* Sr$_{3}$AlO in Pm$\bar{3}$m, no. 221: optB88-vdW N(E) within ~0.4 eV of E$_{F}$ 0.686 states/eV per atom
* hexagonal Mn$_{3}$Sn in P6$_{3}$/mmc, no. 194, Au at the Sn position, site fraction 1/6: DFT-PBEsol substitution energy E$_{sub}$ 0.7 eV
* Ag$_{6}$Cu in I4/mmm, no. 139, neutral N interstitial, supercell size: 35 atoms: DFT (LDA) N(E) within ~0.4 eV of E$_{F}$ 0.278 states/eV per atom
* (010) AuSnSbTe$_{3}$ surface in P2$_{1}$/m, no. 11, slab thickness = 4.3 Å: HISS (remark: doubtful: it includes the strain energy of another functional's geometry) specific surface energy 0.1 J/m^2
* Zr2Rh3Si in R-3m, neutral Si-on-Rh antisite, 24-atom cell: HISS N(E) within ~0.4 eV of E$_{F}$ 0.440 states/eV per atom
* KLi2LuSb2 in P-3m1, Ti substituting for Lu, 1 in 4: optB88-vdW (remark: doubtful: the moment doesn't fit the electron count, so bands are partly filled on this k-mesh) calculated ε(lowest unoccupied) − ε(highest occupied) 0.000 eV
* WTiMo₂Te₈ in P-6m2, antimony atom occupying a tellurium lattice site (site 1 of 4), 1 out of 24: optB86b-vdW N(E) within ~0.4 eV of E$_{F}$ 0.376 states/eV per atom
* LaAg3Zn2 in P6/mmm, neutral La vacancy, 36-atom cell: DFT-r2SCAN mean radial displacement of the defect's first coordination shell (positive outward) -0.048 Å, max. displacement of host atoms 0.316 Å
* BaIrSnGe in P4/nmm, no. 129, Pt at the Ir position, site fraction 1/8: DFT-r2SCAN cell length a 4.214 Å, c-axis lattice parameter 12.17 Å, average distance from the impurity site to the 4 nearest atoms 2.512 Å, atomic volume change ΔΩ/Ω$_{0}$ -0.124 %
* Ni$_{2}$InSn$_{2}$ in Pmmn, no. 59: MACE-MPA-0 (machine-learned potential) enthalpy of formation -0.1 eV atom⁻¹
* Mg2Cd3HgS6 in Cm, Sb substituting for S (next to 3 Cd and 1 Mg), 1 in 18: DFT-r2SCAN cell length a 15.35 Å, lattice parameter b 4.148 Å, c-axis lattice parameter 9.812 Å, average distance from the impurity site to the 4 nearest atoms 2.756 Å, atomic volume change ΔΩ/Ω$_{0}$ 1.814 %
* silver tetracyanoborate (AgBC$_{4}$N$_{4}$) in P$\bar{4}$3m, no. 215, In at the Ag position, site fraction 1/4: DFT-r2SCAN cell length a 5.906 Å, average distance from the impurity site to the 4 nearest atoms 2.792 Å, atomic volume change ΔΩ/Ω$_{0}$ 8.692 %
* NaOsF$_{6}$ in C2, no. 5: DFT-PBEsol maximum site-projected spin moment 2.078 Bohr magnetons
* LaNiPt3Ga6 in P-6m2: DFT-HSE06 cell volume per atom 17 A^3/atom
* MgTaIr$_{2}$ in P4/mmm, no. 123, neutral Ta-site vacancy, supercell size: 32 atoms: DFT-HSE06 N(E) within ~0.4 eV of E$_{F}$ 0.305 states/eV per atom
* AuSb$_{2}$S$_{2}$, Te at the Sb position (5-fold site) in a sheet, site fraction 1/8: DFT-HSE06 (remark: doubtful) work function φ 4.5 eV
* (001) Ir$_{8}$Rh$_{2}$Co surface in C2/m, no. 12, slab thickness = 5.8 Å: DFT-PBEsol magnetization M 0.0 Bohr magnetons per atom
* BiSbSeTe2, neutral Sb vacancy (site 3 of 3) in a sheet, 30-atom cell, from the pure elements: r²SCAN+D3(BJ) (remark: doubtful: the cell, or its vacuum, may be too small for this result) ΔE$_{f}$ 1.9 eV
* (101) Cr$_{2}$Rh$_{3}$Zn surface in P4/mmm, no. 123, slab thickness = 8.5 Å: DFT-PBEsol work function φ 4.2 eV
* BaCa$_{2}$Mg in P4/mmm, no. 123, Zn at the Mg position, site fraction 1/8: DFT-PBEsol N(E) within ~0.4 eV of E$_{F}$ 1.250 states/eV per atom
* InAlO3 in R3, Sn substituting for Al (site 2 of 2), 1 in 8: DFT-HSE06 calculated largest E$_{g}$ near the Fermi energy 3.642 eV, calculated ε(lowest unoccupied) − ε(highest occupied) 0.000 eV
* (110) ScAgZn$_{2}$ surface in Fm$\bar{3}$m, no. 225, slab thickness = 9.0 Å: DFT (LDA) (remark: doubtful: it includes the strain energy of another functional's geometry) specific surface energy 1.6 J/m^2
* Ta$_{6}$VFe in I4/mmm, no. 139, neutral Fe-site vacancy, vs. pure elements, 32 atoms/cell: DFT-r2SCAN ΔE$_{f}$ 2.9 eV
* MnCu2Ga in P4/mmm, neutral Cu-on-Ga antisite, 32-atom cell, from the pure elements: r²SCAN+rVV10 ΔE$_{f}$ 0.6 eV
* L12-ordered Au$_{3}$Cu: PBEsol+SOC N(E) within ~0.4 eV of E$_{F}$ 0.286 states/eV per atom
* (100) CsCaMnCl$_{6}$ surface in C2, no. 5, slab thickness = 10.4 Å: DFT-r2SCAN specific surface energy 0.2 J/m^2
* Ba$_{3}$In$_{2}$P$_{4}$ in C2/c, no. 15: DFT (LDA) calculated largest E$_{g}$ near the Fermi energy 1.039 eV, calculated ε(lowest unoccupied) − ε(highest occupied) 1.039 eV
* (10$\bar{1}$0) CaCuBi surface in P6$_{3}$mc, no. 186, slab thickness = 15.9 Å: DFT-HSE06 (remark: doubtful) calculated E$_{g}$^dir 0.225 eV
* FePd2Ni5 in Pbam, neutral Fe vacancy, 32-atom cell: HISS (remark: doubtful: the cells may be in different spin or electronic states, so their differences needn't come from the stated change) N(E) within ~0.4 eV of E$_{F}$ 0.224 states/eV per atom, spin polarisation of the electronic states near the Fermi level -20.34 %, total magnetic moment per cell 31.16 Bohr magnetons
* hexagonal LaH$_{3}$O$_{3}$: GW (G0W0@PBEsol) calculated E$_{gap}$ 5.4 eV
* BaCaZnTe$_{3}$ in Cmcm, no. 63, neutral Te-site vacancy (6-fold site), supercell size: 36 atoms: DFT-HSE06 calculated largest E$_{g}$ near the Fermi energy 1.959 eV, calculated ε(lowest unoccupied) − ε(highest occupied) 1.959 eV
* FeIr$_{2}$ in C2/m, no. 12: DFT-PBEsol (remark: not the ground state) cell volume per atom 13 A^3/atom